Simulation summary

Crystal; Symmetry; System; Method; Result
HfZrTaS6; P312; -; r2SCAN+D3(BJ); "unit-cell parameter a 6.134 Å; unit-cell edge length c 5.874 Å"
Ti₂PdSi₂; C2/m; tin replacing silicon (Sn_Si) (next to 3 Pd, 1 Si and 5 Ti), sublattice concentration 1/12; r2SCAN; "unit-cell parameter a 9.891 Å; unit-cell edge length b 3.879 Å; unit-cell edge length c 9.080 Å; mean dopant-site bond length (CN = 9) 2.705 Å; per-atom volume change ΔV/V_0 2.662 %"